## zircon-type O4SiZr, defect pair of a P substitutional on Si and the O vacancy, charge -3, atom: Zr with 7 O at 2.18 to 2.51 Å and 1 P at 2.40 Å, 2.4 Å from the defect
r2SCAN results
net Bader charge on Zr in the ground state: 2.37 e
Bader charge difference Δq of Zr (defective minus pristine crystal): -0.38 e

## regular Al-O bond near the interface of amorphous Al2O3 on monolayer WSe2, 1.8 Å into the amorphous Al2O3 from interface 1, total charge 0, reaction: among the atoms of Al-O + HF, a step that breaks Al-O and O-H and forms Al-F and O-H
HISS results
remark: one path at one site in one model; an end point may not be fully relaxed; may include a change elsewhere in the stack; not checked against measurements
reaction energy (negative = exothermic): 0.73 eV

## Ga segregated at the Σ9 (114)[1-10] symmetric tilt grain boundary in bcc Mo, one solute atom per 0.84 nm²
PBEsol results
remark: only its sign in r2SCAN was checked against measurements
ΔW_sep per solute atom (Rice-Wang), as-cleaved solute site, negative for embrittlement: -1.04 eV

## O3≡Si• dangling bond near the SiO2/Si0.5Ge0.5(001) interface, with the Si0.5Ge0.5 pseudomorphically strained to Si, 3.6 Å into the amorphous SiO2 from interface 2, total charge 0, reaction: Si-H + H′2 → Si-H′ + HH′
r2SCAN results
remark: one path at one site in one model; an end point may not be fully relaxed; the path dips below its end; the same calculation in HSE06 missed its lab check
reverse energy barrier: 2.56 eV
reaction energy (negative = exothermic): -0.22 eV

## the second transition state in the aqueous cleavage of the Si-Si bond of SiF3-SiH2BH3⁻ (a cluster model of boron-doped silicon) by F⁻, 3 further explicit waters, etchant at 1 mol/L, associative path; at this point: Si-O forms, Si-Si breaks and H transfer
ωB97M-V/SMD//B3LYP-D4 results
remark: continuum solvation is poor at so high a charge
Wiberg bond order between the central Si and the leaving Si: 0.41
IAO-derived charge of the silicon center: 1.85 e
net atomic charge of the leaving Si from IAO population analysis: 0.15 e
Wiberg bond index of the forming Si–O bond: 0.43

## amorphous InGaZnO4, O atom (bonded to 4 Zn; 2.78 Å from the defect) at an O vacancy with one H 4.0 Å away (charge -1; as H on metal; the missing O was bonded to 1 In, 1 Ga and 1 Zn; the metals nearest to the vacant site are Ga at 1.4 Å, In at 1.7 Å, Zn at 2.2 Å, Zn at 3.3 Å and In at 3.5 Å)
r2SCAN results
remark: such values missed their lab check; a learned potential made the glass; metals trap two of the electrons, and in HSE06 such forms are almost never as stable as charge +1
¹⁷O quadrupolar coupling constant C_Q: 2.62 MHz
electric-field-gradient (EFG) asymmetry η: 0.63

## isolated-molecule (gas-phase) reaction Nb(N(CH3)2)5 + CH3OH → Nb(N(CH3)2)4(CH3O) + HN(CH3)2
ωB97X-D3(BJ) results
Nb-O bond length in the first product (bond formed by the reaction): 1.97 Å
Mayer bond order of the first product's new niobium–oxygen bond: 0.94
q_Nb (Hirshfeld, product 1): 0.88 e
distance between the newly bonded H and N atoms in the second product: 1.01 Å
H–N Mayer bond order in the second product (new bond): 0.98

## monoclinic ZrO2 (P21/c), La on Zr's site next to La on Zr's site, charge -1, spin 1/2, about C1 symmetry
HSE06 results
remark: this charge is never the stable one
summed spin population Σρ(La): 0.01 electrons
summed spin population Σρ(O): 1.03 electrons
summed spin population Σρ(Zr): -0.03 electrons

## amorphous indium gallium zinc oxide with an atomic ratio of In:Ga:Zn = 2:1:2, O atom (neighbours Zn at 1.91 Å (which has 3 O), In at 2.23 Å (6 O), In at 2.24 Å (6 O); 2.44 Å from the defect) at an O vacancy with one H 3.3 Å away (charge 0; as H on metal; the missing O was bonded to 1 In, 1 Ga and 1 Zn; the metals nearest to the vacant site are In at 1.7 Å, Zn at 2.1 Å, In at 2.2 Å, Ga at 3.4 Å and In at 3.5 Å)
r2SCAN results
remark: a learned potential made the glass; this form is never the stable one in HSE06
atomic s spin population ρ_s in the PAW sphere: 0.003 electrons
α minus β p-electron population in the atom's PAW sphere: 0.050 electrons

## initially clean Al(111) surface with O at a coverage of 14.5 × 10¹⁴ cm⁻², recoil ejection of O from the surface, kick along the outward normal to the O atom, which has 3 O-Al bonds to the surface and is outermost, 0.83 nm² cell at 0 K
r2SCAN molecular dynamics results
remark: this method missed its lab check on differences between elements' cohesive energies
threshold recoil energy: 10.9 eV
ratio of threshold recoil energy to frozen-atom removal energy: 1.26

## SiO2 (amorphous, Si-CH3 coverage 4.1 nm⁻²), intact adsorbed Hf(OEt)4, coverage 0.34 per nm²
r2SCAN on r2SCAN+rVV10 geometries results
remark: one small patch, and a learned potential made the glass
ΔE_vac (adsorbate-covered minus adsorbate-free surface): 0.09 eV

## the aqueous cleavage of the B-N bond of B(NH2)2-NHB(NH2)2 (a cluster model of boron nitride) by OH⁻, 3 further explicit waters, etchant at 1 mol/L, associative path
PBE0-D3(BJ)/SMD//B3LYP-D4 results
remark: this method missed its lab check
activation free energy at 25 °C (largest rise from the reactants or any earlier minimum): 99.0 kJ/mol
base-10 logarithm of the per-bond Eyring rate in s⁻¹ at 25 °C and an etchant concentration of 1 mol L⁻¹: -4.6

## Al on In's site with added F near the interface of amorphous HfO2 on amorphous In2O3, 3.0 Å into the amorphous In2O3 from interface 1
r2SCAN results
remark: one site in one model; includes a wider rearrangement of the stack; not checked against measurements
E_b(F) referenced to F interstitial 5.8 Å inside a-In2O3, bound > 0, E_F = midgap of a-In2O3: 0.63 eV
binding energy (positive if bound) relative to interstitial F 5.8 Å into the amorphous In2O3, Fermi level at the CBM of amorphous In2O3: 0.97 eV

## bare Pt(111), ordered monolayer of the phosphonic acid C12H27O3P (R-PO(OH)2 → RPO3* + H2, R = dodecyl), 3.75 molecules per nm², 1 per cell
optB88-vdW on rev-vdW-DF2 geometries results
remark: this kind of calculation missed its lab check; such changes were mostly too negative; noisy by about 0.05 eV
work function change upon coating: -1.37 eV

## HfF4(-111) surface, reaction Hf(CH3)* + F* + CH4(g) → Hf(CH3)2* + HF(g) at a top Hf atom (originally bonded to 6 F), 1.78 nm² cell
r2SCAN+rVV10 results
remark: not checked against measurements
reaction energy ΔE for taking up the ligand: 2.49 eV

## hexagonal La2O3 (P-3m1, #164), defect pair of a N substitutional on O and a H interstitial, charge -1, spin 1/2, on the O site with 6 La at a mean 2.73 Å, about C3v symmetry, nucleus: La with 6 O at 2.36 to 2.78 Å, 1 H at 2.38 Å and 1 N at 2.83 Å, 2.38 Å from the atom with the most spin, mean of 3 alike
PBEsol on HSE06 geometries results
remark: hardly checked against measurements for such a metal; this charge is never the stable one; the orbital term is left out, and may be large; the isotropic part lacks core polarization
¹³⁹La isotropic hyperfine coupling constant: -6.63 MHz
anisotropic ¹³⁹La hyperfine coupling constant b (A∥ = a + 2b): 5.13 MHz

## monoclinic Hf0.25Zr0.75O2, space group P21/c, doped with lanthanum (6.25% of cation sites) and containing 1.56% compensating oxygen vacancies, stress-free, one quasi-random Zr23Hf7La2O63 cell
LDA results
remark: not checked against measurements
pseudocubic short-axis length: 5.096 Å
intermediate pseudocubic lattice constant: 5.211 Å
largest of the three pseudocubic cell lengths: 5.238 Å

## monoclinic HfO2 (P21/c), S on O's site next to a vacancy of O, on the O site with 3 Hf neighbours at a mean 2.08 Å and the O site with 3 Hf neighbours at a mean 2.08 Å, net spin 0 μB at charge 0 and 1 μB at charge -1, in a metastable form at charge 0
HISS + one-dimensional multiphonon theory with HSE06 coupling results
remark: one charge is never the lowest (negative U); near or past the s-wave limit, so it only shows fast capture; such values missed their lab check badly, and real capture can be far faster
electron capture cross section by direct multiphonon emission at room temperature for the defect in charge state 0: 1.1e-14 cm²

## clean Ni(111) surface, C atom (in C2H5Zn; bonded to 3 H and C) of the adsorbed product of the step ZnEt2 → ZnEt* + Et*, coverage 1.20 per nm²
r2SCAN ΔSCF on r2SCAN+rVV10 geometries results
remark: not checked against measurements; the product may have lower forms
initial-state part of the C 1s shift (relative to C bonded to 3 H and C in gaseous ZnEt2, after adding the adsorbate-free surface's work function): 0.62 eV

## aluminum-doped monoclinic ZrO2 (P21/c) with a dopant cation fraction of 6.25%, compensating oxygen vacancies at a site fraction of 1.56% and the dopants filling neighboring cation planes one by one along the polar phase's c direction, stress-free, Zr30Al2O63 cell
LDA results
remark: not checked against measurements
pseudocubic short-axis length: 5.074 Å
intermediate pseudocubic lattice constant: 5.146 Å
largest of the three pseudocubic cell lengths: 5.240 Å

## β-ZrF4(100) with one extra ZrF4 unit, ligand transfer F* + AlCl(CH3)2 → Cl* + AlF(CH3)2, which hands Cl to the added Zr atom (originally bonded to 6 F; already with 1 Cl in place of as many F), 1.54 nm² cell
HSE06-D3(BJ)//r2SCAN+rVV10 results
remark: r2SCAN+rVV10 missed its lab check on barriers; a lower path may exist; a more strongly bound state lies off this path
overall activation barrier including product desorption (maximum energy increase from any state to a subsequent one): 1.82 eV

## bare α-Al2O3(0001), reaction SiCl3* → SiCl2* + Cl* (further dissociation; following Si2Cl6 → SiCl3* + SiCl3*; the grafted Si is bonded to one O of the surface; SiCl3 = trichlorosilyl), 1.37 nm² cell
r2SCAN+rVV10 results
d(Si-O) of the new bond, product: 1.64 Å

## amorphous In-Ga-Zn oxide (In:Ga:Zn = 3:2:1), In atom (bonded to 5 O; to 6 O without the defect; 3.96 Å from the defect) at interstitial H (charge +1; as a hydroxyl; nearest metals Ga at 2.4 Å, In at 2.6 Å, Ga at 2.7 Å, Ga at 3.1 Å and Ga at 3.2 Å)
LAK on r2SCAN geometries results
remark: such values missed their lab check, which had only other elements; a learned potential made the glass; includes a lasting rearrangement of the glass
quadrupole coupling constant C_Q of ¹¹⁵In: 404 MHz

## the aqueous equilibrium [Au(C3H4N2)(H2O)]⁺ + C3H4N2 ⇌ [Au(C3H4N2)2]⁺ + H2O, ligand, in any protonation state: imidazole
PBE0-D3(BJ)/SMD//B3LYP-D4 with no outer waters results
remark: the same calculation in ωB97M-V/SMD missed its lab check; the method's mean absolute error on like measurements is 10.0 log units
log10 of the complex formation constant at 25 °C: 12.1